compound & symmetry & case & method & remark & result \\
\hline
Cr at a Σ = 19 (116)[1-10] symmetric tilt GB in body-centred cubic Mo & - & A = 0.61 nm² per solute & DFT-r2SCAN & this method missed its lab check & lowest segregation energy, referenced to a substitutional site in bulk Mo (negative values favour segregation) -0.95 eV \\
pristine Ta(110) surface & - & reaction SiH2Cl* → SiH2* + Cl* (further dissociation; following SiH2Cl2 → SiH2Cl* + Cl*; the grafted Si is bonded to three Ta of the surface), surface cell area 1.23 nm² & transition-state theory on RPBE//r2SCAN+rVV10 & not checked against measurements; its electronic state is in doubt & log10 of the rate coefficient for crossing the barrier, in s⁻¹, at 100 °C 6.2; log10 of the rate coefficient for crossing the barrier, in s⁻¹, at 200 °C 7.6; log10 of the rate coefficient for crossing the barrier, in s⁻¹, at 300 °C 8.6; log10 of the rate coefficient for crossing the barrier, in s⁻¹, at 400 °C 9.2 \\
unsupported (101) nanosheet comprising 8 cationic layers of orthorhombic Pca21-ZrO2 & - & polar axis: c, surface substitution: O by NH, 3 per face, cell area: 37 Å² & LDA on r2SCAN+rVV10 geometries & not checked against measurements; it may have no barrier to the lower form; sensitive to the arrangement of H; only metastable & E_vac(P+ face) − E_vac(P− face) -1.37 eV \\
I-substituted ZnSe (F-43m, Se-site dopant fraction 6.25%, dopant concentration 1.4×10²¹ cm⁻³) & - & neutral dopants arranged periodically, fixed undoped r2SCAN cell, without spin-orbit interaction & HSE06 on r2SCAN geometries & not checked against measurements & εF − εc for rigid undoped-host bands at matched electron concentration 1.405 eV; g(EF) of the undoped host in the rigid-band model at equal electron concentration 5.7e+21 per eV per cm³ \\
Ru(0001) covered by a quarter monolayer of hcp-hollow O in a (2×2) structure & - & band of the Ru-O stretch of O bonded to Ru and W (one mode per cell) at the reacting site after the step WF6 → WF5* + F*, 1.0 nm² supercell & rev-vdW-DF2 & such values missed their lab check in r2SCAN+rVV10; the product may have lower forms & harmonic vibrational wavenumber ν̃ 384 cm⁻¹ \\
adsorbate-free Cu(100) & - & surface Cu atom (bonded to 8 Cu, and to O of the adsorbate; 0.1 Å above the adsorbate-free surface's top heavy atom; one of 2 alike) beside intact adsorbed iPrOH, adsorbate coverage of 0.99 per nm² & r2SCAN on r2SCAN+rVV10 geometries & - & atoms-in-molecules (AIM) charge on Cu in the ground state 0.12 e; Bader charge of Cu with the core hole (hole charge included) 0.60 e \\
nickel disilicide & Fm-3m & Sn impurity, chemical-potential range limited by precipitation of the pure elements or by vacancies forming spontaneously, without other compounds as competing phases & optB86b-vdW on r2SCAN geometries & not checked against measurements & Ni-rich equilibrium activation enthalpy of interstitial diffusion, with its most stable site as the zero of energy 5.95 eV; Si-rich equilibrium activation enthalpy of interstitial diffusion, with its most stable site as the zero of energy 5.46 eV \\
am-Ga2O3 & - & O atom (bonded to 3 Ga at 1.82 to 2.15 Å), pristine, quenched model 7 & r2SCAN with semicore states & such values missed their lab check; a learned potential made the glass & ¹⁷O QCC (C_Q) 5.87 MHz \\
zinc blende Al0.67Sc0.33N with Zn on 8.33% of the cation sites and O on 8.33% of the anion sites & - & stress-free, one quasi-random Al28Sc16Zn4N44O4 cell & r2SCAN+rVV10 & - & effective coordination number of Al 4.0; mean bond length around Al 1.908 Å; effective coordination number of Sc 4.0; mean bond length around Sc 2.061 Å; effective coordination number of Zn 3.8; mean bond length around Zn 2.018 Å \\
adsorbate-free Ir(111) & - & band of the rock of CH3 bonded to Ir (2 modes per cell) at the reacting site after the step Pt(MeCp)Me3 → Pt(MeCp)Me2* + Me*, 1.0 nm² supercell & r2SCAN+rVV10 & such values missed their lab check in r2SCAN+rVV10; other bonds also changed, which the equation doesn't show; the product may have lower forms & intensity-weighted band centre (harmonic) 764 cm⁻¹; harmonic wavenumber with deuterium substituted for hydrogen 565 cm⁻¹ \\
MgZnSe2 & P-4m2 & Nb(Mg), chemically ordered alloy & DFT-HSE06 & less sure for a partly filled d or f shell; a charge may not be stable; the host's gap may be too narrow & ε(3+/2+) − Ev 0.14 eV; Ec − ε(3+/2+) 2.80 eV \\
AlClI3 adsorbed on the Al/Cu-terminated (001) surface of η2-CuAl, indexed with b < c < a & - & - & rev-vdW-DF2 & - & net QTAIM charge on the adsorbate -1.28 e; ΔWF on adsorption, 1.23 nm² per adsorbate 0.49 eV; upper end of the adsorbate's harmonic vibrational spectrum 297 cm⁻¹ \\
interstitial H near the orthorhombic Hf0.5Zr0.5O2(100)/amorphous Al2O3 interface & - & 6.4 Å into orthorhombic Hf0.5Zr0.5O2 from interface 1, bonded to 1 O in charge state +1 and to 1 Hf + 2 Zr in charge state -1 & TASK & one site in one model; a metastable level in HSE06; the H stays a proton, with its electrons on the stack's own atoms; the same calculation in HSE06 missed its lab check & (+1/0) charge transition level above the VBM of orthorhombic Hf0.5Zr0.5O2 4.83 eV; (0/-1) charge transition level above the VBM of orthorhombic Hf0.5Zr0.5O2 1.93 eV \\
restructured fluorinated hexagonal La2O3(0001) bearing F, with 1.7 HF nm⁻² adsorbed & - & surface unit cell of 1.20 nm² & r2SCAN+rVV10 & a rebuilt layer, which a real surface needn't reach; from a provisional projection & ⟨ICOHP⟩ of F–La bonds for an added F atom bound to 4 La with at least one of them over 0.6 Å higher than itself -2.21 eV; average F-La bond order (ICOBI) for added F bonded to 4 La (at least one of them more than 0.6 Å above the F) 0.24 \\
disilicon dinitride oxide & - & N knock-on, sinoite structure, axes c < b < a, PKA bonded to 3 Si, 200-atom supercell, 0 K, recoil about 3° off [-100] and 76° from the nearest bond direction, impact parameter 0.2 Å to the N atom 3.9 Å ahead & r2SCAN molecular dynamics & this method missed its lab check in oxides & displacement threshold energy Ed for creating a stable defect of any kind 18.0 eV; displacement threshold energy Ed for creating a Frenkel pair of any atom 18.0 eV \\
zinc blende gallium arsenide & F-43m & C(i), charge +1, C2v symmetry, atom: the defect's C, with 1 Ga and 2 As as neighbours & DFT-r2SCAN & - & highest local vibrational mode (LVM) frequency with only this atom allowed to move 723 cm⁻¹; Einstein wavenumber along the intermediate principal axis (all other atoms fixed) 716 cm⁻¹; single-atom vibrational frequency in the softest direction with all other atoms frozen 229 cm⁻¹ \\